* SrSb2 in P21/m, (110) surface, 12.7 Å film: r2SCAN+SOC mean density of states in a window of roughly ±0.2 eV centred on EF 0.441 states/eV per atom
* TaTiSi₂ (112̄0) in #166, 3.6 Å thick layer: DFT-PBEsol mean density of states in a window of roughly ±0.2 eV centred on EF 0.663 states/eV per atom
* Cr3Rh4 in I4/mmm, (100) surface, 5.3 Å film: DFT-PBEsol (remark: doubtful: the cells may differ in a second way, such as a distortion that only some of them made, so their differences needn't come from the stated change) mean density of states in a window of roughly ±0.2 eV centred on EF 1.229 states/eV per atom
* Ti4Nb4Zn in I4/mmm, (100) surface, 18.7 Å film: r2SCAN+rVV10 mean density of states in a window of roughly ±0.2 eV centred on EF 1.198 states/eV per atom
* ordered Zr₀.₇₅Ti₀.₂₅Rh (110) in #123, 8.8 Å thick layer: DFT-HSE06 mean density of states in a window of roughly ±0.2 eV centred on EF 0.515 states/eV per atom
* Ca₃PtGa₃Sn₂ (101̄0) in #189, 12.5 Å thick layer: DFT-r2SCAN mean density of states in a window of roughly ±0.2 eV centred on EF 0.466 states/eV per atom
* Zr₃Ir (100) in #121, 13.3 Å thick layer: HISS mean density of states in a window of roughly ±0.2 eV centred on EF 0.852 states/eV per atom
* Ni₂B (dinickel boride) in #225: DFT (LDA) mean density of states in a window of roughly ±0.2 eV centred on EF 0.381 states/eV per atom, Fermi-surface average of vF 5.397 10⁵ m/s
* LaCoPdP2, (110) film, about 8 Å thick ({100} on the underlying tetragonal axes): DFT (LDA) mean density of states in a window of roughly ±0.2 eV centred on EF 0.652 states/eV per atom
* Sc₂Co₂Si in #71: DFT-r2SCAN mean density of states in a window of roughly ±0.2 eV centred on EF 0.844 states/eV per atom
* Mg2Y3Ag in P4/mmm, (110) surface, 5.2 Å film: DFT-r2SCAN (remark: doubtful) mean density of states in a window of roughly ±0.2 eV centred on EF 1.351 states/eV per atom
* Y₂CoAl₄Ge₂ (101) in #139, 8.0 Å thick layer: DFT-PBEsol mean density of states in a window of roughly ±0.2 eV centred on EF 0.630 states/eV per atom
* Ag₃O₄ (silver(II,III) oxide), (010)-oriented film, ≈9-Å-thick layer: PBEsol+D3(BJ) mean density of states in a window of roughly ±0.2 eV centred on EF 0.605 states/eV per atom
* Y5SnS4 in I4/m, (110) surface, 12.5 Å film: r2SCAN+D3(BJ)-ATM mean density of states in a window of roughly ±0.2 eV centred on EF 0.406 states/eV per atom
* Ta₄CoP (101) in #124, 7.7 Å thick layer: BEEF-vdW mean density of states in a window of roughly ±0.2 eV centred on EF 0.961 states/eV per atom
* Ta₄AlSi (100) in #97, 12.4 Å thick layer: DFT-PBEsol mean density of states in a window of roughly ±0.2 eV centred on EF 0.755 states/eV per atom
* MnFe3 in I4/mmm, (100) surface, 3.4 Å film: DFT (LDA) mean density of states in a window of roughly ±0.2 eV centred on EF 1.049 states/eV per atom, near-EF spin polarization -48.63 %, largest single-site spin moment (m_max) 4.022 μ_B
* FeCo3 in I4/mmm: DFT-HSE06 mean density of states in a window of roughly ±0.2 eV centred on EF 0.463 states/eV per atom, near-EF spin polarization -55.41 %, largest single-site spin moment (m_max) 3.171 μ_B
* NbW2 in Cmmm, (100) surface, 9.6 Å film: DFT-PBEsol mean density of states in a window of roughly ±0.2 eV centred on EF 0.880 states/eV per atom
* La3Au4Sn2 in C2/m, (010) surface, 4.7 Å film: DFT-r2SCAN (remark: doubtful) mean density of states in a window of roughly ±0.2 eV centred on EF 0.551 states/eV per atom
* Ti₃Rh (001) in #63, 8.8 Å thick layer: rev-vdW-DF2 mean density of states in a window of roughly ±0.2 eV centred on EF 1.291 states/eV per atom
* Hf₃SiN, (110)-oriented film, ~10 Å thick, indexed on the ordered crystal's axes, outermost Hf replaced by Zr: DFT-PBEsol mean density of states in a window of roughly ±0.2 eV centred on EF 0.802 states/eV per atom
* La₆RuSn₂ (101̄0) in #189, 7.3 Å thick layer: DFT-PBEsol mean density of states in a window of roughly ±0.2 eV centred on EF 1.223 states/eV per atom
* Mg₃Gd₂Ni₂ in #65: DFT-r2SCAN mean density of states in a window of roughly ±0.2 eV centred on EF 0.580 states/eV per atom, near-EF spin polarization 11.34 %, largest single-site spin moment (m_max) 6.890 μ_B